{"compound": "Zr2TiWN4", "space_group": "C2/m", "method": "r²SCAN", "min. Zr–1NN distance [Å]": 2.230, "longest Zr bond length in the first coordination shell [Å]": 2.276}
{"compound": "ZrPtS4", "space_group": "P2/m", "method": "r2SCAN+D3(BJ)", "min. Zr–1NN distance [Å]": 2.554, "longest Zr bond length in the first coordination shell [Å]": 2.556}
{"compound": "Ba2YZrO6", "space_group": "C2/m", "method": "r²SCAN", "min. Zr–1NN distance [Å]": 2.098, "longest Zr bond length in the first coordination shell [Å]": 2.100}
{"compound": "ordered Ti0.5Zr0.5N", "space_group": "C2/m", "method": "r²SCAN", "min. Zr–1NN distance [Å]": 2.220, "longest Zr bond length in the first coordination shell [Å]": 2.292}